{"formula": "dissociative electron attachment to gas-phase MoI2 yielding MoI⁻ + I", "xc": "ωB97M-V//ωB97X-D3(BJ)", "remark": "not checked against measurements", "thermochemical threshold Eth(0 K) [eV]": 1.07}
{"formula": "SiCl3I* dissociation to SiCl3* + I* over Si-terminated HfSi(210) (lattice constants b < c < a)", "xc": "harmonic transition-state theory on optB88-vdW//rev-vdW-DF2", "remark": "the same calculation in rev-vdW-DF2 missed its lab check on barriers; an adsorbate has partly split; the barrier may be too low, as DFT didn't follow the whole path; it probably has a faster way to split", "log10 of the rate constant of the forward reaction in s⁻¹ at 200 °C": 10.5, "log10 of the rate constant of the forward reaction in s⁻¹ at 300 °C": 10.8, "log10 of the rate constant of the forward reaction in s⁻¹ at 400 °C": 11.0}
{"formula": "hexagonal rhodium monotelluride (RhTe)", "sg": "P63/mmc, #194", "xc": "PBEsol", "remark": "not checked against measurements", "ballistic-limit conductance per cross-sectional area, current crossing the (0001) plane [×10¹⁵ S/m²]": 0.934, "ballistic-limit conductance per cross-sectional area, current crossing the (10-10) plane [×10¹⁵ S/m²]": 0.707, "ballistic-limit conductance per cross-sectional area, current crossing the (11-20) plane [×10¹⁵ S/m²]": 0.722, "ballistic-limit conductance per cross-sectional area, current crossing the (10-11) plane [×10¹⁵ S/m²]": 0.754, "average Sharvin conductance per unit area over all plane orientations [×10¹⁵ S/m²]": 0.768}
{"formula": "zircon-type hafnium silicate", "case": "V_Hf-V_O associate, charge -3, spin 1/2, about Cs symmetry, nucleus: O with 1 Si at 1.63 Å and 2 Hf at 2.12 to 2.29 Å, 3.31 Å from the atom with the most spin, mean of 2 alike", "xc": "DD-PBE0 on HSE06 geometries", "¹⁷O Fermi contact term [MHz]": -2.83, "¹⁷O dipolar hyperfine coupling T (A∥ = a_iso + 2T) [MHz]": -1.27, "spin density integrated over the atom's Voronoi cell [electrons]": 0.015}
{"formula": "tetragonal molybdenum disilicide (MoSi2)", "sg": "I4/mmm, #139", "case": "point defect Zr_Si", "xc": "r2SCAN", "relaxation volume in a 225-site supercell [Å3]": 12.5, "distance from the point-defect atom to the closest molybdenum atom [angstrom]": 2.68, "Zr defect-atom offset from the site center, Δr [angstrom]": 0.06, "Bader charge of the Zr defect atom [e]": 1.42}
{"formula": "second transition state in the aqueous cleavage of the Si-O bond of Si(OH)2F-OH by H3PO4", "case": "3 further explicit waters, etchant at 1 mol/L, associative path; at this point: H transfer", "xc": "B3LYP-D4/C-PCM", "Si-O bond distance (bond to the leaving group) [angstrom]": 1.702, "unsigned wavenumber of the imaginary mode [cm-1]": 831}
{"formula": "free-standing (-111) slab of monoclinic (P21/c) HfO2 with 6 cation layers", "case": "adsorbate-free, 2 Al substituted for Hf and 1 O removed per 44 Å² cell, Al one cation layer below the outermost", "xc": "r²SCAN on r²SCAN+rVV10 geometries", "remark": "not checked against measurements", "reaction energy for Al doping from corundum with monoclinic HfO2 as the by-product [eV per Al]": 1.189, "change in vacuum-level discontinuity on dopant incorporation (surface near the dopants minus remote surface) [eV]": -0.28}
{"formula": "gas-phase dissociative ionization e⁻ + RhMe(CO)4 → RhMe(CO)3 + CO⁺ + 2 e⁻", "xc": "PBE0-D3(BJ)//ωB97X-D3(BJ)", "remark": "not checked against measurements", "thermochemical threshold Eth(0 K) [eV]": 14.62}
{"formula": "cubic silicon (Si)", "sg": "Fd-3m, #227", "case": "substitutional Te on the Si site at the (111) intrinsic stacking fault, defect charge of 0", "xc": "PBEsol on rescaled r²SCAN geometries (VASP)", "remark": "not checked against measurements", "segregation energy at the site closest to the fault plane (negative = bound) [eV]": -0.144}
{"formula": "gas-phase dissociative electron attachment e⁻ + ReO(OMe) → ReO⁻ + OCH3", "xc": "PBE0-D3(BJ)//ωB97X-D3(BJ)", "remark": "not checked against measurements", "thermochemical threshold Eth(0 K) [eV]": 2.99}
{"formula": "bare tungsten(110)", "case": "reaction Hf(NMe2)4 → C8H23HfN4* + H* (by C-H scission; Hf(NMe2)4 = tetrakis(dimethylamido)hafnium) at a full inhibitor layer of 1,2-ethanedithiol (bound by ethanedithiol → C2H4* + 2 S* + H2; 2.0 per nm²), less one molecule per cell,, 1.48 nm² supercell, gas pressure 10 Pa", "xc": "transition-state theory on optB88-vdW//r²SCAN+rVV10", "remark": "not checked against measurements; assumes that the H is carried off; with estimated vibrations", "log10 of the net rate per site in s⁻¹ at 150 °C, ignoring competing reactions": 4.1, "log10 of the net rate per site in s⁻¹ at 250 °C, ignoring competing reactions": 4.0, "log10 of the net rate per site in s⁻¹ at 350 °C, ignoring competing reactions": 3.1}
{"formula": "the gas-phase reaction GaMe2(NH2) → GaMe2 + NH2", "xc": "CCSD(T)//PBE0-D3(BJ)", "remark": "not checked against measurements", "bond dissociation enthalpy at 298 K [kJ mol⁻¹]": 395.8}
{"formula": "amorphous 10:1:1 indium-gallium-zinc oxide", "case": "In atom (bonded to 5 O at 2.03 to 2.23 Å), no defects, quench #4", "xc": "HSE06 on r²SCAN geometries", "remark": "such values missed their lab check, which had only other elements; a learned potential made the glass", "C_Q(¹¹⁵In) [MHz]": 89}
{"formula": "tetragonal polymorph of Hf0.5Zr0.5O2 (P42/nmc) with 6.25% of its cation sites taken by La and 6.25% by Ta", "case": "in-plane lattice fixed to the polar phase's (001) plane at 0% biaxial strain, most stable orientation of this phase, one Hf14Zr14La2Ta2O64 special quasirandom structure", "xc": "r2SCAN", "remark": "not checked against measurements; the tetragonal cell is distorted, and is tetragonal only on average; the atoms moved further after the cell was relaxed, which leaves some stress", "mean optical dielectric constant": 4.86}
{"formula": "bare molybdenum(110)", "case": "MoOCl4 adsorbed on a full inhibitor layer of 3-hexyne (bound by hexyne → C6H9* + ½ H2; 3.3 per nm²), less one molecule per cell,, 1.54 nm² supercell, gas pressure 10 Pa", "xc": "transition-state theory on rev-vdW-DF2//r²SCAN+rVV10", "remark": "not checked against measurements; with estimated vibrations", "log₁₀ of the equilibrium fractional surface coverage of the undissociated molecule at 400 °C, reactions excluded": 0.0}
{"formula": "GaMe3 adsorbed on bare α-quartz SiO2(0001), closed by siloxane bridges", "case": "adsorbed without dissociation, 0.70/nm²", "xc": "RPBE-D3//r²SCAN+rVV10", "remark": "not checked against measurements", "ΔE_ads (negative means binding) [eV]": -0.44}